Calculated properties

amorphous In-Ga-Zn-O (In:Ga:Zn = 2:1:2), H atom (of a hydroxyl; nearest O at 0.989 and 1.64 Å; its O has Zn at 2.04 Å (which has 5 O), Zn at 2.08 Å (4 O), In at 2.26 Å (5 O)) at interstitial H (charge -1; as a hydroxyl; nearest metals Zn at 2.4 Å, Zn at 2.5 Å, In at 2.7 Å, In at 2.9 Å and In at 3.0 Å) by HSE06 on r2SCAN geometries (remark: such values missed their lab check, which had only other elements; a learned potential made the glass; it may ionize in a larger cell; metals trap two of the electrons, and in HSE06 such forms are almost never as stable as charge +1; includes a lasting rearrangement of the glass) → ²H quadrupole coupling constant C_Q 0.219 MHz, electric-field-gradient (EFG) asymmetry η 0.04
amorphous In-Ga-Zn-O (In:Ga:Zn = 1:4:1), H atom (neighbours Ga at 1.58 Å (which has 3 O), Ga at 1.93 Å (4 O); nearest O at 2.52 and 2.67 Å) at an O vacancy holding one H (charge -1; as H on metal; the missing O was bonded to 1 In and 2 Ga; nearest metals Ga at 1.8 Å, Ga at 2.0 Å, In at 2.5 Å, Zn at 3.3 Å and Ga at 3.4 Å) by HSE06 on r2SCAN geometries (remark: such values missed their lab check, which had only other elements; a learned potential made the glass; it may ionize in a larger cell; metals trap two of the electrons, and in HSE06 such forms are almost never as stable as charge +1) → ²H quadrupole coupling constant C_Q 0.093 MHz, electric-field-gradient (EFG) asymmetry η 0.09
amorphous Ga-Zn oxide (Ga:Zn = 1:1), H atom (of a hydroxyl; nearest O at 0.966 and 2.50 Å; its O has Ga at 1.87 Å (which has 4 O), Zn at 2.00 Å (4 O)) at interstitial H (charge +1; as a hydroxyl; nearest metals Ga at 2.4 Å, Zn at 2.6 Å, Ga at 3.2 Å, Zn at 3.4 Å and Zn at 3.6 Å) by r²SCAN (remark: such values missed their lab check, which had only other elements; a learned potential made the glass; includes a lasting rearrangement of the glass) → ²H quadrupole coupling constant C_Q 0.301 MHz, electric-field-gradient (EFG) asymmetry η 0.06
amorphous In-Ga-Zn-O (In:Ga:Zn = 1:3:6), H atom (neighbours Zn at 1.64 Å (which has 3 O), Zn at 1.70 Å (3 O); nearest O at 2.42 and 2.64 Å) at interstitial H (charge -1; as H on metal; nearest metals Zn at 1.6 Å, Zn at 1.7 Å, Zn at 2.9 Å, Zn at 3.1 Å and Zn at 3.2 Å) by r²SCAN (remark: such values missed their lab check, which had only other elements; a learned potential made the glass; usually not the lowest form at this charge; includes a lasting rearrangement of the glass; the sign means little, as η is near 1) → ²H quadrupole coupling constant C_Q 0.045 MHz, electric-field-gradient (EFG) asymmetry η 0.96
amorphous In-Ga-Zn-O (In:Ga:Zn = 1:1:4), H atom (neighbours Zn at 1.75 Å (which has 3 O), Zn at 1.76 Å (3 O), Zn at 2.00 Å (2 O); nearest O at 2.79 and 2.86 Å) at an O vacancy holding one H (charge -1; as H on metal; the missing O was bonded to 1 In and 3 Zn; nearest metals Zn at 1.7 Å, Zn at 1.9 Å, Zn at 2.0 Å, In at 2.4 Å and Zn at 3.6 Å) by HSE06 on r2SCAN geometries (remark: such values missed their lab check, which had only other elements; a learned potential made the glass; it may ionize in a larger cell; metals trap two of the electrons, and in HSE06 such forms are almost never as stable as charge +1; includes a lasting rearrangement of the glass) → ²H quadrupole coupling constant C_Q -0.034 MHz, electric-field-gradient (EFG) asymmetry η 0.74
amorphous In-Ga-Zn oxide (In:Ga:Zn = 2:1:1), H atom (of a hydroxyl; nearest O at 0.981 and 2.07 Å; its O has Ga at 1.91 Å (which has 4 O), Zn at 2.00 Å (4 O), In at 2.47 Å (7 O)) at interstitial H (charge -1; as a hydroxyl; nearest metals Ga at 2.2 Å, Zn at 2.3 Å, In at 2.4 Å, In at 3.0 Å and In at 3.0 Å) by r²SCAN (remark: such values missed their lab check, which had only other elements; a learned potential made the glass; it may ionize in a larger cell; metals trap two of the electrons, and in HSE06 such forms are almost never as stable as charge +1) → ²H quadrupole coupling constant C_Q 0.251 MHz, electric-field-gradient (EFG) asymmetry η 0.05
a-InZnO (In:Zn = 1:1), H atom (of a hydroxyl; nearest O at 0.987 and 1.90 Å; its O has Zn at 2.07 Å (which has 4 O), Zn at 2.07 Å (4 O), Zn at 2.07 Å (4 O)) at interstitial H (charge +1; as a hydroxyl; nearest metals Zn at 2.3 Å, Zn at 2.3 Å, Zn at 2.6 Å, Zn at 2.9 Å and In at 3.0 Å) by LAK on r2SCAN geometries (remark: such values missed their lab check, which had only other elements; a learned potential made the glass) → ²H quadrupole coupling constant C_Q 0.229 MHz, electric-field-gradient (EFG) asymmetry η 0.09
a-InGaO (In:Ga = 1:5), H atom (neighbours Ga at 1.62 Å (which has 4 O), Ga at 1.89 Å (4 O); nearest O at 2.48 and 2.63 Å) at an O vacancy with one H 3.2 Å away (charge -1; as H on metal; the missing O was bonded to 3 Ga; the metals nearest to the vacant site are Ga at 1.6 Å, In at 1.8 Å, Ga at 2.1 Å, Ga at 3.1 Å and Ga at 3.4 Å) by LAK on r2SCAN geometries (remark: such values missed their lab check, which had only other elements; a learned potential made the glass; metals trap two of the electrons, and in HSE06 such forms are almost never as stable as charge +1) → ²H quadrupole coupling constant C_Q 0.093 MHz, electric-field-gradient (EFG) asymmetry η 0.03